Task: estimate the RPBE//rev-vdW-DF2 result for Al(C<sub>2</sub>H<sub>5</sub>)<sub>3</sub> adsorbed on the F-precovered (9.9 nm⁻²), Al/Rh-terminated RhAl(110) surface (simulation cell of 1.01 nm² in the surface plane) (remark: the same calculation in rev-vdW-DF2 missed its lab check on clean surfaces; the surface itself rearranges; the layer rearranges into a lower form than its reference; it may split as it lands; the layer has a lower arrangement that the search missed; the search may have missed a lower arrangement of the layer; may include a further rebuilding of the surface).
Answer: E<sub>ads</sub> (negative if bound) -0.39 eV

Q: What does RPBE//rev-vdW-DF2 give for O<sub>3</sub> adsorbed on Ir(111) with an Cl precoverage of 7.8 nm⁻² (simulation cell of 1.03 nm² in the surface plane) (remark: the same calculation in rev-vdW-DF2 missed its lab check on clean surfaces; an adsorbed state may be short-lived; only a state on top of the layer, and a chemisorbed one may have been missed; it may split as it lands; the search may have missed a lower arrangement of the layer)?
A: The E<sub>ads</sub> (negative if bound) is 0.12 eV.

Q: What does rev-vdW-DF2 give for CH<sub>3</sub>CH(CH<sub>3</sub>)OH on Ru(0001) precovered with C10H14 (p-cymene) at 0.6 per nm² (1.59 nm² cell, cymene: p-cymene) (remark: this method missed its lab check on clean surfaces)?
A: The E<sub>ads</sub> (negative if bound) is -0.85 eV.

Q: What does rev-vdW-DF2 give for MoI<sub>4</sub> adsorbed on Mo(110) with an I precoverage of 5.3 nm⁻² (simulation cell of 1.12 nm² in the surface plane) (remark: this method missed its lab check on clean surfaces; an adsorbed state may be short-lived)?
A: The E<sub>ads</sub> (negative if bound) is -0.58 eV.

Task: estimate the rev-vdW-DF2 result for Al(CH3CH(CH2)CH3)3 adsorbed on Al-terminated θ-CuAl2(001) precovered with 2.7 (Cp) per nm² (1.83 nm² cell) (remark: this method missed its lab check on clean surfaces).
Answer: E<sub>ads</sub> (negative if bound) -1.21 eV

Q: What does rev-vdW-DF2//r2SCAN+rVV10 give for XeF2 adsorbed on GaN(0001), with NH2 on three in four of the top Ga atoms and NH3 on the rest (coverage 0.95 per nm², intact) (remark: not checked against measurements; the slab has an unscreened polarization field; at best metastable, as a reacted form is lower in r2SCAN+rVV10)?
A: The adsorption energy E<sub>ads</sub> (negative = exothermic) is -0.26 eV.

Task: estimate the r2SCAN+rVV10//rev-vdW-DF2 result for SiH<sub>3</sub>CH<sub>3</sub>/IrSi(011) (b < a < c setting, Si-terminated) with 5.1 F/nm² preadsorbed (simulation cell of 1.57 nm² in the surface plane) (remark: the same calculation in rev-vdW-DF2 missed its lab check on clean surfaces; it may split as it lands).
Answer: E<sub>ads</sub> (negative if bound) -0.81 eV

Task: estimate the r2SCAN+rVV10//rev-vdW-DF2 result for atomic Cl adsorbed on Al/Co-terminated CoAl(110) precovered with 17.6 Co per nm² (0.91 nm² cell) (remark: the same calculation in rev-vdW-DF2 missed its lab check on clean surfaces; the energy of spin polarization is rev-vdW-DF2's; the slab's lower magnetic state isn't used).
Answer: E<sub>ads</sub> (negative if bound) -4.45 eV